| Compound | Symmetry | Method | Cell volume per atom [Å³ per atom] |
|---|---|---|---|
| CdPb2SSe2 | C2, monoclinic | WC | 25.8 |